Crystal & Space group & Functional & Result \\
\hline
ZrCoNiSi2 & I-4m2 & DFT-r2SCAN & average volume of zirconium atoms by Bader partitioning 13.7 Å3; average volume of cobalt atoms by Bader partitioning 12.9 Å3; average volume of nickel atoms by Bader partitioning 13.0 Å3; average volume of silicon atoms by Bader partitioning 14.1 Å3 \\
tetragonal Y3W2N6 & I4/mmm & DFT-r2SCAN & tungsten electric field gradient (Vzz) 43.0 ×10²¹ V/m²; W quadrupolar asymmetry parameter ηQ 0.00 \\
hexagonal Y3ZnAl3Sn2 & P-62m & DFT-r2SCAN & formation enthalpy -0.59 eV atom⁻¹ \\
orthorhombic NbVIrPt & Pmmm & DFT-r2SCAN & magnitude of the V spin magnetic moment with spin-orbit coupling 1.31 Bohr magnetons \\
La6ZnGa & I4/mmm & DFT-r2SCAN & La 5d projected DOS at the Fermi level (states/eV per La atom) 0.65; La 4f projected DOS at the Fermi level (states/eV per La atom) 0.095; Zn 3d projected DOS at the Fermi level (states/eV per Zn atom) 0.008; Ga 4s projected DOS at the Fermi level (states/eV per Ga atom) 0.015; Ga 4p projected DOS at the Fermi level (states/eV per Ga atom) 0.54 \\
hexagonal Y2CuSi3 & P6/mmm & DFT-r2SCAN & copper electric field gradient (Vzz) -1.53 ×10²¹ V/m²; Cu quadrupolar asymmetry parameter ηQ 0.00; size of the Cu NMR quadrupolar coupling CQ 8.14 MHz; highest NQR transition frequency for Cu 4.07 MHz; silicon electric field gradient (Vzz) 1.81 ×10²¹ V/m²; Si quadrupolar asymmetry parameter ηQ 0.19 \\
monoclinic CaLaY2S4 & P2/m & DFT-r2SCAN & number of electrons in occupied 5d states per La atom 2.3; number of electrons in occupied 4f states per La atom 0.2; barycentre of the filled part of the La 4f band referenced to the Fermi energy -2.67 eV; number of electrons in occupied 4d states per Y atom 2.1; number of electrons in occupied 3p states per S atom 4.8; barycentre of the filled part of the S 3p band referenced to the Fermi energy -5.12 eV \\
tetragonal Zr2Si2SeS & P4mm & DFT-r2SCAN & Re εr at 633 nm wavelength 11; dielectric loss factor ε″ at 633 nm wavelength 12 \\